Computed values

According to r2SCAN, W2ReB2C2 in P63mc has a density ρ of 14.43 g/cm3, an energy relative to competing phases of 69 meV atom⁻¹, a cohesive energy Ec of 7.53 eV atom⁻¹ and a density of states at the Fermi level of 0.26 per eV per atom. According to r2SCAN+rVV10, CsRb2H2(BH4) in P3m1 has a density ρ of 2.69 g/cm3, an energy relative to competing phases of 15 meV atom⁻¹ and a cohesive energy Ec of 2.65 eV atom⁻¹. At the r2SCAN level, CsLiPbS2 in I-4m2 shows a density ρ of 4.35 g/cm3. According to r2SCAN+rVV10, inverse perovskite LiBaH3 has a density ρ of 3.88 g/cm3, an energy relative to competing phases of -65 meV atom⁻¹ and a cohesive energy Ec of 2.82 eV atom⁻¹. Measurements on it find a density of 3.756 g/cm³ (perovskite, X-ray powder diffraction). According to r2SCAN, Pt4Ag5 in I4/mmm has a density ρ of 15.00 g/cm3, an energy relative to competing phases of 96 meV atom⁻¹, a cohesive energy Ec of 4.10 eV atom⁻¹ and a density of states at the Fermi level of 0.66 per eV per atom. According to r2SCAN+rVV10, KGaBr4 in Ama2 has a density ρ of 3.46 g/cm3, an energy relative to competing phases of 5 meV atom⁻¹ and a cohesive energy Ec of 2.99 eV atom⁻¹. At the r2SCAN level, CaNiGe2 in Cmcm shows a density ρ of 5.56 g/cm3, an energy relative to competing phases of -11 meV atom⁻¹, a cohesive energy Ec of 4.19 eV atom⁻¹ and a density of states at the Fermi level of 0.42 per eV per atom. According to r2SCAN+rVV10, KCoClF3 in P4bm has a density ρ of 3.56 g/cm3, an energy relative to competing phases of 85 meV atom⁻¹ and a cohesive energy Ec of 3.86 eV atom⁻¹. At the r2SCAN+rVV10 level, RbLiSn2O3 in R-3c shows a density ρ of 4.65 g/cm3, an energy relative to competing phases of 48 meV atom⁻¹ and a cohesive energy Ec of 4.23 eV atom⁻¹. At the r2SCAN level, RuSb in P6/mmm shows a density ρ of 9.53 g/cm3, an energy relative to competing phases of 257 meV atom⁻¹, a cohesive energy Ec of 4.38 eV atom⁻¹ and a density of states at the Fermi level of 0.78 per eV per atom. At the r2SCAN level, wurtsalt ZnZrN2 shows a density ρ of 6.24 g/cm3, an energy relative to competing phases of -57 meV atom⁻¹ and a cohesive energy Ec of 5.31 eV atom⁻¹. According to vdW-DF-cx, Pb2TiO4 in Imm2 has a density ρ of 8.12 g/cm3. At the r2SCAN level, LaAu2 in I4/mmm shows a density ρ of 12.31 g/cm3, an energy relative to competing phases of 48 meV atom⁻¹, a cohesive energy Ec of 4.43 eV atom⁻¹ and a density of states at the Fermi level of 0.50 per eV per atom. According to r2SCAN, chalcopyrite MgSiN2 has a density ρ of 3.16 g/cm3, an energy relative to competing phases of 33 meV atom⁻¹ and a cohesive energy Ec of 5.33 eV atom⁻¹. Experimentally, MgSiN2 (Pna21) has a density of 3140 kg/m³ (ceramic, 300 K). At the r2SCAN+rVV10 level, NbTeCl3 in C2 shows a density ρ of 3.67 g/cm3, an energy relative to competing phases of 152 meV atom⁻¹ and a cohesive energy Ec of 3.82 eV atom⁻¹. According to r2SCAN, GaOF in Pmn21 has a density ρ of 5.53 g/cm3, an energy relative to competing phases of 37 meV atom⁻¹ and a cohesive energy Ec of 4.60 eV atom⁻¹. According to r2SCAN, NaCa2MgPd2Cd4 in P4/mbm has a density ρ of 5.83 g/cm3, an energy relative to competing phases of 31 meV atom⁻¹, a cohesive energy Ec of 2.38 eV atom⁻¹ and a density of states at the Fermi level of 0.43 per eV per atom. At the r2SCAN level, LiNiB in Cmcm (no spin) shows a density ρ of 3.79 g/cm3, a cohesive energy Ec of 4.28 eV atom⁻¹ and a density of states at the Fermi level of 0.43 per eV per atom. At the r2SCAN level, CeRhSn in P-62m shows a density ρ of 9.13 g/cm3, an energy relative to competing phases of -78 meV atom⁻¹, a cohesive energy Ec of 5.15 eV atom⁻¹ and a density of states at the Fermi level of 1.43 per eV per atom. At the r2SCAN+rVV10 level, Cs4SnSiP4 in C2 shows a density ρ of 3.89 g/cm3 and a cohesive energy Ec of 3.13 eV atom⁻¹. At the r2SCAN level, LaY in R-3m shows a density ρ of 5.36 g/cm3 and a cohesive energy Ec of 3.97 eV atom⁻¹. According to r2SCAN+rVV10, K3ScCl6 in P21/c has a density ρ of 2.29 g/cm3, an energy relative to competing phases of -37 meV atom⁻¹ and a cohesive energy Ec of 3.92 eV atom⁻¹. According to r2SCAN, Cu4SnP10 in R3m has a density ρ of 4.18 g/cm3, an energy relative to competing phases of -24 meV atom⁻¹ and a cohesive energy Ec of 3.69 eV atom⁻¹. At the optB86b-vdW level, LiOs2O2Br4 in Cm shows a density ρ of 6.86 g/cm3 and a density of states at the Fermi level of 0.407 per eV per atom.